Calculated properties

## Fr2Na3I3Cl2 (Cm)
DFT-PBEsol results
ρ_calc: 4.263 g cm⁻³
average nearest-neighbour interatomic distance: 3.046 Å
a-axis lattice constant: 16.25 Å
b: 4.856 Å
cell parameter along the c axis: 11.54 Å
cell angle beta (conventional cell): 124.3 degrees